Calculated properties

* 2H-aluminum nitride, substitutional arsenic impurity at the aluminum site (AsAl), zero net charge: HSE06 (partly with r²SCAN force constants) + T-matrix (remark: not checked against measurements) resonant phonon-scattering frequency 3.4 THz
* carbon (C) (Fd-3m), substitutional antimony impurity (SbC), neutral charge state with 1 unpaired electron: HSE06 (partly with r²SCAN force constants) + T-matrix (remark: not checked against measurements; leaves out scattering by the defect's spin or reorientation; rough, as its electronic state depends on the k-points; the force constants are rough) resonant phonon-scattering frequency 5.4 THz
* 4H-SiC (P63mc), Al on C's site, 4H polytype, hexagonal (h) C site, charge +1, 2 unpaired electrons: r²SCAN + T-matrix (remark: not checked against measurements; the defect's scattering is probably a little low; a weak resonance can come from the cell's size; leaves out scattering by the defect's spin or reorientation) resonant phonon-scattering frequency 4.9 THz
* diamond cubic silicon, substitutional tungsten impurity (WSi), neutral defect with 2 unpaired electrons: r²SCAN + T-matrix (remark: not checked against measurements; leaves out scattering by the defect's spin or reorientation) resonant phonon-scattering frequency 2.2 THz